Calculated properties

r2SCAN with semicore states predicts that an O atom (bonded to 1 Ga and 2 Zn at 1.83 to 1.97 Å) in low-density a-InGaZnO4 model with ρ = 5.24 g·cm⁻³ (pristine structure from quench run 6) (remark: such values missed their lab check; a learned potential made the glass) has a ¹⁷O QCC (C_Q) of 5.19 MHz.